Calculated properties

Compound & Space group & Method & E$_{form}$ [eV atom⁻¹] \\
\hline
TiTa$_{2}$Ru$_{3}$ & P4/mmm & DFT (r2SCAN) & -0.52 \\